Calculated properties

compound, case, theory, remark, result
"thermal ALD of Al3Ta on Al-terminated Al3Ta(110) from TaCp(CO)4, then AlCl3, then H2", "doses: 10 Pa for 2 s then 100 Pa for 10 s then 100 Pa for 10 s, with 5 s purges", a mean-field microkinetic model on optB88-vdW//rev-vdW-DF2 (worse than guessing on published processes), "this model missed its lab check; the model has no sink for the precursor's carbon, so any that stays limits growth; saturation is unsure, as dense layers rebuild the surface; no growth of Al3Ta, with solid TaC favoured; that may be false, as this functional puts deposition too far uphill", net areal density of Al atoms added per cycle at 200 °C -0.022 atoms/nm²; net areal density of Ta atoms added per cycle at 200 °C 0.00 atoms/nm²; net areal density of Al atoms added per cycle at 400 °C -0.026 atoms/nm²; net areal density of Ta atoms added per cycle at 400 °C -0.0088 atoms/nm²
"thermal ALD of CuAl on Al/Cu-terminated η2-CuAl(001) (axes b < c < a) from [Cu(iPr-amd)]2, then Al(CH3CH(CH2)CH3)3", "doses: 10 Pa for 2 s then 100 Pa for 10 s, with 5 s purges, iPr-amd: N,N'-diisopropylacetamidinate", a mean-field microkinetic model on optB88-vdW//rev-vdW-DF2 (worse than guessing on published processes), "this model missed its lab check; growth from the precursor alone may be false; the precursor already loosens a ligand as it lands; the model has no sink for the precursor's carbon, so any that stays limits growth; no growth of CuAl; that may be false, as this functional puts deposition too far uphill; the co-reactant alone keeps depositing its own metal; a gap in growth may be false, as a full layer can jam in the model", net areal density of Al atoms added per cycle at 100 °C 0.00 atoms/nm²; net areal density of Cu atoms added per cycle at 100 °C 0.00 atoms/nm²
"thermal ALD of TiAl on Al-terminated γ-TiAl(110) from Ti(N(CH3)2)2Cl2, then Al(C2H5)3", "doses: 10 Pa for 2 s then 100 Pa for 10 s, with 5 s purges", a mean-field microkinetic model on optB88-vdW//rev-vdW-DF2 (worse than guessing on published processes), "this model missed its lab check; growth from the precursor alone may be false; the model has no sink for the precursor's carbon, so any that stays limits growth; saturation is unsure, as dense layers rebuild the surface; no growth of TiAl, with solid TiC favoured; that may be false, as this functional puts deposition too far uphill; not yet steady", net areal density of Al atoms added per cycle at 100 °C -0.027 atoms/nm²; net areal density of Ti atoms added per cycle at 100 °C 0.032 atoms/nm²
"thermal ALD of ZrAl3 on Al-terminated D023-ZrAl3(110) from ZrCpCl3, then Al(CH3)3, then H2", "doses: 10 Pa for 2 s then 100 Pa for 10 s then 100 Pa for 10 s, with 5 s purges", a mean-field microkinetic model on RPBE//rev-vdW-DF2 (worse than guessing on published processes), "this model missed its lab check; the model has no sink for the precursor's carbon, so any that stays limits growth; no growth of ZrAl3, with solid ZrC favoured; that may be false, as this functional puts deposition too far uphill", net areal density of Al atoms added per cycle at 100 °C -0.0067 atoms/nm²; net areal density of Zr atoms added per cycle at 100 °C 0.00 atoms/nm²
"thermal ALD, film: Al3Ti, starting surface: Al3Ti(110), Al-terminated, pulse sequence: Ti(CH3)Cl3, Al(CH3)2Cl, H2", "doses: 10 Pa for 2 s then 100 Pa for 10 s then 100 Pa for 10 s, with 5 s purges", a mean-field microkinetic model on RPBE//rev-vdW-DF2 (worse than guessing on published processes), "this model missed its lab check; growth from the precursor alone may be false; the model has no sink for the precursor's carbon, so any that stays limits growth; saturation is unsure, as dense layers rebuild the surface; self-limited growth, with solid C favoured; the amount may depend on the film's assumed reach", net areal density of Al atoms added per cycle at 400 °C 25 atoms/nm²; net areal density of Ti atoms added per cycle at 400 °C 8.4 atoms/nm²
"thermal ALD of NiAl on Al/Ni-terminated NiAl(110) from NiCp(NO), then AlI3, then H2", "doses: 10 Pa for 2 s then 100 Pa for 10 s then 100 Pa for 10 s, with 5 s purges", a mean-field microkinetic model on RPBE//rev-vdW-DF2 (worse than guessing on published processes), "this model missed its lab check; the model has no sink for the precursor's carbon, so any that stays limits growth; saturation is unsure, as dense layers rebuild the surface; no growth of NiAl, with solid Al2O3 favoured; that may be false, as this functional puts deposition too far uphill", net areal density of Al atoms added per cycle at 200 °C 0.00 atoms/nm²; net areal density of Ni atoms added per cycle at 200 °C 0.00 atoms/nm²; net areal density of Al atoms added per cycle at 300 °C 0.00 atoms/nm²; net areal density of Ni atoms added per cycle at 300 °C 0.00 atoms/nm²
"thermal ALD of CuAl2 on Al-terminated θ-CuAl2(001) from [CuI]3, then AlH(CH3)2", "doses: 10 Pa for 2 s then 100 Pa for 10 s, with 5 s purges", a mean-field microkinetic model on r2SCAN+rVV10//rev-vdW-DF2 (worse than guessing on published processes), "this model missed its lab check; growth may be false or begin too cold, as the functionals may put it too far downhill; growth from the precursor alone may be false; saturation is unsure, as dense layers rebuild the surface; unlimited, CVD-like growth from an endless supply of gas, off the film's composition, with solid C favoured; the amount may depend on the film's assumed reach; the co-reactant alone keeps depositing its own metal; not yet steady", net areal density of Al atoms added per cycle at 200 °C 30000 atoms/nm²; net areal density of Cu atoms added per cycle at 200 °C 36 atoms/nm²
"thermal ALD of CoAl from the cobalt diazadiene precursor Co(iPr-dad)2, followed by AlI3 and finally H2, on the Al/Co termination of CoAl(110)", "doses: 10 Pa for 2 s then 100 Pa for 10 s then 100 Pa for 10 s, with 5 s purges, iPr-dad: 1,4-diisopropyl-1,4-diazabutadiene", a mean-field microkinetic model on rev-vdW-DF2 (worse than guessing on published processes), "this model missed its lab check; the model has no sink for the precursor's carbon, so any that stays limits growth; by-products leave only because the model's crowding weakens their binding; self-limited growth, with solid AlN favoured", net areal density of Al atoms added per cycle at 300 °C 0.17 atoms/nm²; net areal density of Co atoms added per cycle at 300 °C 0.17 atoms/nm²
RuAl deposition on RuAl(110) (mixed Al/Ru termination) by two-step RuH2(PF3)4–Al(CH3CH(CH2)CH3)3 thermal ALD cycles, "doses: 10 Pa for 2 s then 100 Pa for 10 s, with 5 s purges", a mean-field microkinetic model on rev-vdW-DF2 (worse than guessing on published processes), "this model missed its lab check; growth from the precursor alone may be false; no growth of RuAl, with solid AlF3 favoured; that may be false, as this functional puts deposition too far uphill", net areal density of Al atoms added per cycle at 100 °C 0.00 atoms/nm²; net areal density of Ru atoms added per cycle at 100 °C 0.0058 atoms/nm²
"thermal ALD of Ni2Al3 from cyclopentadienyl nickel nitrosyl with subsequent AlH(CH3)2 doses, on the (10-11) face of Ni2Al3 terminated by Al", "doses: 10 Pa for 2 s then 100 Pa for 10 s, with 5 s purges", a mean-field microkinetic model on optB88-vdW//rev-vdW-DF2 (worse than guessing on published processes), "this model missed its lab check; growth from the precursor alone may be false; the model has no sink for the precursor's carbon, so any that stays limits growth; the cycles deposit an excess of the co-reactant's metal, with solid AlN favoured; the co-reactant alone keeps depositing its own metal", net areal density of Al atoms added per cycle at 300 °C 1.9 atoms/nm²; net areal density of Ni atoms added per cycle at 300 °C 0.00 atoms/nm²; net areal density of Al atoms added per cycle at 400 °C 48 atoms/nm²; net areal density of Ni atoms added per cycle at 400 °C 0.00 atoms/nm²
"thermal ALD of IrAl on Al/Ir-terminated IrAl(110) from Ir(C2H4)2Cp, then AlH(CH3)2", "doses: 10 Pa for 2 s then 100 Pa for 10 s, with 5 s purges", a mean-field microkinetic model on r2SCAN+rVV10//rev-vdW-DF2 (worse than guessing on published processes), "this model missed its lab check; the model has no sink for the precursor's carbon, so any that stays limits growth; no growth of IrAl; that may be false, as this functional puts deposition too far uphill; not yet steady", net areal density of Al atoms added per cycle at 100 °C 0.00 atoms/nm²; net areal density of Ir atoms added per cycle at 100 °C 0.00 atoms/nm²